DFT results

Crystal & System & Theory & Remark & Result \\
\hline
a-In-Ga-O (cation ratio In:Ga = 1:1) & 22 non-hydroxyl O atoms (those within 4 Å of the defect) at an O vacancy holding two H (charge +2; as one H on metal and a hydroxyl; the missing O was bonded to 3 Ga; nearest metals Ga at 1.9 Å, Ga at 2.0 Å, Ga at 2.4 Å, In at 3.3 Å and Ga at 3.3 Å) & r2SCAN meta-GGA & not checked against measurements; a learned potential made the glass; without the cell's charged background, about 0.2 eV higher per unit of positive charge & mean initial-state O 1s binding-energy shift (relative to the same atoms without the defect) 0.16 eV \\
monoclinic gallium sesquioxide & (Zn$_{\mathrm{Ga}}$ + Zn$_{\mathrm{Ga}}$) complex, ground-state configuration in each charge state & DD-r2SCAN & its two charges lie on unlike sites or axes; not checked against measurements & transition level above valence band (0/-1) 1.69 eV; pressure coefficient of the transition level's height above the valence band (0/-1) -12 meV/GPa; pressure coefficient of the transition level's depth below the conduction band (0/-1) 57 meV/GPa \\
hexafluorobutadiene adsorbed on Ge(100)-(2×1), with one Cl on each dimer atom & intact molecule, surface coverage 0.78 nm^-2 & rev-vdW-DF2//r2SCAN+rVV10 & not checked against measurements & adsorption energy (negative if bound) -0.26 eV \\
4H-carborundum & (Ti$_{\mathrm{Si}}$ + Sc$_{\mathrm{Si}}$) complex, 4H, q = 0, S = 1/2, Si(k)–Si(k) sites, approx. C1 symmetry & PBEsol on HSE06 geometries & - & net spin on all the C atoms 0.85 electrons; net spin on all the Sc atoms 0.08 electrons; net spin on all the Si atoms 0.07 electrons; net spin on all the Ti atoms 0.00 electrons \\
diamond cubic elemental silicon & (Mn$_{\mathrm{i}}$ + Ga$_{\mathrm{Si}}$) complex, charge +1, spin 5/2, about C3v symmetry, nucleus: Si with 3 Si at 2.35 to 2.40 Å, 1 Ga at 2.49 Å and 1 Mn at 2.71 Å, 2.71 Å from the atom with the most spin, mean of 3 alike & r2SCAN on HSE06 geometries & - & net spin on the atom (in its Voronoi cell) 0.069 electrons \\
gas-phase oxidative addition Rh(C$_2$H$_4$)$_2$(acac) + SiH$_2$Cl$_2$ -> RhH(SiHCl$_2$)(C$_2$H$_4$)$_2$(acac) (acac = acetylacetonate) & acac: acetylacetonate & transition-state theory with Eckart tunneling on ωB97M-V//ωB97X-D3(BJ) & this method missed its lab check on rates; may be far slower at low pressure & log10 of the rate constant in cm³ molecule⁻¹ s⁻¹ (100 °C, high-pressure limit) -17.1; log10 of the rate constant in cm³ molecule⁻¹ s⁻¹ (200 °C, high-pressure limit) -16.7; log10 of the rate constant in cm³ molecule⁻¹ s⁻¹ (300 °C, high-pressure limit) -16.5; log10 of the rate constant in cm³ molecule⁻¹ s⁻¹ (400 °C, high-pressure limit) -16.3 \\
β-ZrF$_4$(100) with one added ZrF$_4$ unit & reaction Zr* + 4 F* + 3 CF3COOH(g) → ZrF(CF3COO)3(g) + 3 HF(g) at the added Zr atom (originally bonded to 6 F), 1.54 nm² supercell & r2SCAN+rVV10 & this method missed its lab check on which materials etch & overall reaction energy per atom removed 2.58 eV \\
surface reaction CH$_3$C(O)$_2$CHC(CH$_2$)O* + O* ⟶ CH$_3$C(O)$_2$CHC(CH)O* + OH* on the Ir(100) slab & - & harmonic transition-state theory on optB88-vdW//rev-vdW-DF2 & the same calculation in rev-vdW-DF2 missed its lab check on barriers & log10 of the forward rate constant in s⁻¹ (200 °C, per site at unit coverages) 0.7; log10 of the forward rate constant in s⁻¹ (300 °C, per site at unit coverages) 2.8; log10 of the forward rate constant in s⁻¹ (400 °C, per site at unit coverages) 4.3; log10 of the backward rate constant in s⁻¹ (300 °C, per site at unit coverages) 2.8 \\